With r²SCAN+D3(BJ), we obtain for Sr4MoAlO8 in Cmmm a density of states within about 0.4 eV of the Fermi level of 0.170 states/eV per atom and a spin polarisation near the Fermi level of 94.95 %. Calculations on a neutral Lu-on-Ra antisite in Ra2LuMoO6 in Fm-3m (40-atom cell) with r²SCAN yield a density of states within about 0.4 eV of the Fermi level of 0.478 states/eV per atom.